Computed values

Re3Ta/SiO2 interface
functional: r²SCAN
remark: a learned potential made the glass
work of separation W_sep without relaxation: 1.894 J m⁻²

CaTi/SiO2 interface
functional: r²SCAN
remark: a learned potential made the glass; the effective work function missed its lab check
work of separation W_sep without relaxation: 2.229 J m⁻²

NbOs/SiO2 interface
functional: r²SCAN
remark: a learned potential made the glass
work of separation W_sep without relaxation: 1.656 J m⁻²

Lu3Al on amorphous SiO2
functional: r²SCAN
remark: a learned potential made the glass; the effective work function missed its lab check
work of separation W_sep without relaxation: 3.322 J m⁻²

V3Sr/SiO2 interface
functional: r²SCAN
remark: a learned potential made the glass; the effective work function missed its lab check
work of separation W_sep without relaxation: 2.118 J m⁻²

HfMo/SiO2 interface
functional: r²SCAN
remark: a learned potential made the glass; the effective work function missed its lab check
work of separation W_sep without relaxation: 2.785 J m⁻²

W3Lu/SiO2 interface
functional: r²SCAN
remark: a learned potential made the glass
work of separation W_sep without relaxation: 2.135 J m⁻²

Ag3Sr/SiO2 interface
functional: r²SCAN
remark: a learned potential made the glass
work of separation W_sep without relaxation: 1.591 J m⁻²

RuTa/SiO2 interface
functional: r²SCAN
remark: a learned potential made the glass
work of separation W_sep without relaxation: 1.635 J m⁻²

Zr3Co/SiO2 interface
functional: r²SCAN
remark: a learned potential made the glass; the effective work function missed its lab check
work of separation W_sep without relaxation: 2.526 J m⁻²

W3Be on amorphous SiO2
functional: r²SCAN
remark: a learned potential made the glass
work of separation W_sep without relaxation: 1.589 J m⁻²

Co3Zr/SiO2 interface
functional: r²SCAN
remark: a learned potential made the glass
work of separation W_sep without relaxation: 1.908 J m⁻²

Be3Ir on amorphous SiO2
functional: r²SCAN
remark: a learned potential made the glass
work of separation W_sep without relaxation: 2.002 J m⁻²

Mo3Ir on amorphous SiO2
functional: r²SCAN
remark: a learned potential made the glass
work of separation W_sep without relaxation: 1.544 J m⁻²

Ti3Ta/SiO2 interface
functional: r²SCAN
remark: a learned potential made the glass; the effective work function missed its lab check
work of separation W_sep without relaxation: 2.742 J m⁻²

Ta3Pd on amorphous SiO2
functional: r²SCAN
remark: a learned potential made the glass
work of separation W_sep without relaxation: 1.512 J m⁻²

Mo3Sc on amorphous SiO2
functional: r²SCAN
remark: a learned potential made the glass
work of separation W_sep without relaxation: 2.309 J m⁻²

Nb3Ir/SiO2 interface
functional: r²SCAN
remark: a learned potential made the glass
work of separation W_sep without relaxation: 1.989 J m⁻²

W3V/SiO2 interface
functional: r²SCAN
remark: a learned potential made the glass
work of separation W_sep without relaxation: 1.833 J m⁻²

LuNb/SiO2 interface
functional: r²SCAN
remark: a learned potential made the glass
work of separation W_sep without relaxation: 2.486 J m⁻²

Ti3Nb/SiO2 interface
functional: r²SCAN
remark: a learned potential made the glass; the effective work function missed its lab check
work of separation W_sep without relaxation: 3.095 J m⁻²

W3Mo/SiO2 interface
functional: r²SCAN
remark: a learned potential made the glass
work of separation W_sep without relaxation: 1.773 J m⁻²